Computed values

When cubic Ce3Hg4Sr (Im-3m, No. 229) is calculated with DFT-LDA, the computed band gap is 0.0 eV. When trigonal Ge3Si8Sn (P3m1, No. 156) is calculated with PET-OMAD-S (machine-learned potential), the bulk modulus is 75 GPa. When TaTiMn (Imma) is calculated with PET-OMat-S (machine-learned potential), the lowest optical phonon at the zone centre (negative if imaginary) is 122.8 cm⁻¹. When TiPdPtIn (F-43m) is calculated with hybrid DFT (HSE06), the density of states within about 0.2 eV of the Fermi level is 0.615 states/eV per atom and the mean Fermi velocity is 4.053 10⁵ m/s. When BeZn2CdSeTe3 (Pm) (at 4 GPa) is calculated with DFT (PBEsol) (remark: without LO-TO splitting), the top optical phonon is 505 cm-1. When trigonal CoO6PbRu (P312, No. 149) is calculated with DFT (PBEsol), the transverse speed of sound in a polycrystal is 2.696 km/s and the elastic Debye temperature is 388.6 K. We ran SevenNet-0 (machine-learned potential) on orthorhombic B2Mn2Rh (Cmmm, No. 65) (applied [010]–[001] shear of +3%) and found that its lowest optical phonon at the zone centre (negative if imaginary) is 76.46 cm⁻¹. We ran DFT (PBEsol) on tetragonal Al7Rh (P4/mmm, No. 123) and found that its volume is 15 Å³/atom. We ran DFT (PBEsol) on monoclinic PtTi2 (C2/m, No. 12) and found that its volume is 16 Å³/atom. When NbTiC (P4/nmm) is calculated with DFT (PBEsol), the energy of formation is -0.5 eV/atom. We ran DFT (PBEsol) on orthorhombic Rb2S2Te (Cmc21, No. 36) (remark: doubtful) and found that its mean electronic relative permittivity is 6.779 and its long-wavelength refractive index (mean over directions) is 2.604. When Sn3Ge3S2Te4 (Cm) is calculated with DFT (r2SCAN), the mean electron mass is 0.21 m_e. When monoclinic BaCuScSe3 (P21/m, No. 11) is calculated with PET-MAD-S 1.6 (machine-learned potential), the bulk modulus is 48 GPa. We ran hybrid DFT (HSE06) on γ-N4Si3 and found that its computed band gap is 4.8 eV. As measured, it has a band gap of 4.8 eV (c (cubic)). When tetragonal Al3Cu2Ta (P4/mmm, No. 123) is calculated with DFT (PBEsol), the lowest optical phonon at the zone centre (negative if imaginary) is 88.75 cm⁻¹, the resistivity from phonons at 300 K (in the basal plane) is 24.84 μΩ cm, the resistivity from phonons at 300 K (along c) is 26.23 μΩ cm, the electron-phonon coupling constant λ is 0.622 and the electrons' mean free path at 300 K is 5.899 nm. We ran DFT (r2SCAN) on rhombohedral Hg2S5Zn3 (R3m, No. 160) and found that its volume is 22 Å³/atom.